DFT results

Q: What does r2SCAN+rVV10 give for the reaction O-[C3H9Si]* + Ir(acac)3 → O-Ir(acac)2* + [C3H9Si]acac (Ir(acac)3 = tris(acetylacetonato)iridium) at a full inhibitor layer of (dimethylamino)trimethylsilane (bound by SiMe3(NMe2) + H* → SiC3H9* + C2H7N; 2.8 per nm²) on a-SiO₂ with a surface OH coverage of 4.1 per nm² (1.45 nm² supercell) (remark: not checked against measurements; from a constrained structure, not a true saddle; one patch of a glass that a learned potential made; the slab has a lower form)?
A: The energy of the transition state with respect to the separated reactants is 4.16 eV.